Computed values

- wurtzite AlN (space group P63mc), Mg on Al's site next to Zn on Al's site, charge -1, spin 1/2, about Cs symmetry, nucleus: Al with 4 N at 1.85 to 1.91 Å, 2.97 Å from the atom with the most spin: HSE06 hybrid DFT (remark: the isotropic part lacks core polarization) aluminum-27 A-tensor principal value closest to zero 2.79 MHz, aluminum-27 A-tensor principal value ranked second by magnitude 2.86 MHz, largest-magnitude principal component of A(²⁷Al) 3.90 MHz
- α-Al$_2$O$_3$ (space group R$\bar{3}$c), nickel substituting for aluminum, charge -1, spin 1, about C3 symmetry, nucleus: Al with 6 O at 1.81 to 1.99 Å, 3.21 Å from the atom with the most spin, mean of 3 alike: HSE06 hybrid DFT (remark: the isotropic part lacks core polarization) aluminum-27 A-tensor principal value closest to zero 0.31 MHz, aluminum-27 A-tensor principal value ranked second by magnitude -1.15 MHz, largest-magnitude principal component of A(²⁷Al) -1.40 MHz